Computed values

At the DFT (r2SCAN) level, CdHgTe2 (Pmc21) shows a cell length a of 4.643 Å, a lattice constant b of 8.023 Å, a lattice parameter c of 7.614 Å, a calculated density of 6.654 g/cm3, an average nearest-neighbor distance of 2.841 Å and a shortest interatomic distance d_min of 2.838 Å.
According to DFT-PBEsol, gallium replacing beryllium in NaBeSb (P6₃/mmc, #194) ((0001)-oriented, in-plane biaxial strain of -1.6%, 1 of 8 sites doped) has a cell length a of 4.074 Å, a lattice parameter c of 9.360 Å, an avg. dopant–NN distance (3 neighbors) of 2.512 Å and a ΔV_atom/V_atom of 1.464 %.